## Σ = 33 (225)[1-10] symmetrical tilt GB in CsCl-type RuAl
GGA-PBEsol results
remark: not checked against measurements; a lower structure may exist
EGB: 1.358 J/m²

## the reactant complex of the gas-phase reaction Zr(N(CH3)2)4 + cyclo[NHSiH2NHSiH2] → Zr(NHSiH2NHSiH2N(CH3)2)(N(CH3)2)3, singlet; second reactant: a molecular model of a silazane ring of two Si; surface modeled: silicon nitride
ωB97X-D3(BJ) results
Si–N separation for the bond created by the reaction: 1.82 Å
Si-N Mayer bond order (bond formed by the reaction): 0.82